Computed values

r²SCAN predicts that Ni4AgZn5 (P4/mmm) has a formation energy of -0.21 eV per atom. r²SCAN+rVV10 gives vacancy-ordered double perovskite Cs2TeBr6 a formation energy of -1.25 eV per atom.